{"compound": "TiPb4O6", "space_group": "Cc, #9", "system": "holes in the valence band", "method": "HSE06 + spin-orbit coupling", "thermoelectric power at 600 K and a carrier density of 1e+21 cm⁻³ [μV/K]": 136}
{"compound": "HfCoIn", "space_group": "Cmcm", "method": "r²SCAN", "Néel point [K]": 292, "fastest spin-wave speed [km/s]": 98}
{"compound": "TcWTe4", "space_group": "P1, #1", "method": "r2SCAN+rVV10", "density of states at the Fermi level with spin-orbit coupling [per eV per atom]": 0.07}
{"compound": "AlYF6", "space_group": "Fm-3m, #225", "system": "oxygen-on-fluorine substitution, in the growth regime where the defect forms most readily", "method": "r2SCAN with HSE06 band edges", "formation energy in the +1 charge state with the Fermi level at the valence band maximum [eV]": 0.23}
{"compound": "NbP(001) (I41md)/HfZrO4(001) (P21) [ferroelectric hafnia (100)]", "method": "r2SCAN+rVV10", "remark": "this method failed a lab check: work of separation", "work of interfacial separation [J m⁻²]": 1.62}
{"compound": "Pt6Ca3Si2", "space_group": "Im-3m, #229", "method": "r²SCAN", "net spin moment [μB per atom]": 0.00}
{"compound": "Sn3AuPt4Ba2", "space_group": "P-4m2, #115", "system": "197Au Mössbauer parameters", "method": "r²SCAN", "electric quadrupole splitting at the gold nucleus [mm/s]": 0.91, "electric field gradient V_zz at Au [×10²¹ V/m²]": 8.62, "asymmetry parameter of the electric field gradient at Au": 0.00}
{"compound": "AuLa7Br12", "space_group": "P-1, #2", "system": "197Au Mössbauer parameters", "method": "r2SCAN+rVV10", "electric quadrupole splitting at the gold nucleus [mm/s]": 2.59, "electric field gradient V_zz at Au [×10²¹ V/m²]": 24.4, "asymmetry parameter of the electric field gradient at Au": 0.11}
{"compound": "Bi2CuZr6", "space_group": "P-62m, #189", "system": "neutral bismuth-site vacancy, Bi-rich chemical potentials", "method": "r²SCAN", "remark": "ends as Cu on Bi's site, 4.9 Å from a vacancy of Cu", "energy of formation [eV]": 3.34}
{"compound": "Ir4Mn3V", "space_group": "Pmmm, #47", "method": "r2SCAN + spin-orbit coupling", "magneto-crystalline anisotropy energy density K_MCA [MJ/m³]": 13.3, "magneto-crystalline anisotropy energy E_MCA [meV per magnetic atom]": 3.0}
{"compound": "Cu2AuAsSe4", "space_group": "I-42m", "method": "r²SCAN", "unsigned quadrupole coupling constant (QCC) of Au [MHz]": 107, "highest ν_NQR(Au) [MHz]": 53.7}
{"compound": "Rh3Fe2", "space_group": "I4/mmm, #139", "method": "r2SCAN + spin-orbit coupling", "μ_orb of Fe (spins ∥ c) [Bohr magnetons]": 0.061}